DFT results

(CH3)3CNH2 adsorbed on Ru(0001) precovered with 1.3 hfac per nm², 1.59 nm² cell, hfac: hexafluoroacetylacetonate / RPBE//rev-vdW-DF2 (remark: the same calculation in rev-vdW-DF2 missed its lab check on clean surfaces) / energy of adsorption (negative = exothermic): -0.47 eV